crystal  system  method  remark  result
the aqueous cleavage of the Ge-Ge bond of Ge(OGeH3)2(GeH3)-GeH3 (a cluster model of germanium under its native oxide) by F⁻  3 further explicit waters, etchant at 1 mol/L, direct path with no adduct  ωB97M-V/C-PCM//B3LYP-D4  this method missed its lab check; the change with temperature is unreliable; ωB97M-V's barriers for Ge and SiGe are far above those from measured etch rates  log10 of the Eyring rate per bond in s⁻¹ (80 °C, 1 mol/L of etchant) -5.6
Ga-Sb bond oxidation in an aqueous medium with H2O2 as the oxidizing agent (GaSb represented by a Ga(OH)2(H2O)-SbH2 cluster)  with 3 extra water molecules treated explicitly, 1 mol L⁻¹ etchant, oxidation via a multistep mechanism  r2SCAN-D4/SMD//B3LYP-D4  this method missed its lab check; B3LYP-D4 and ωB97M-V disagree, so the saddle may be misplaced; the metal has fewer neighbors than in many solids, so may react far more easily than its film; the metal may hold too few waters; ωB97M-V's barriers on metals are below measured ones  log10 of the Eyring rate per bond in s⁻¹ (25 °C, 1 mol/L of etchant) 2.7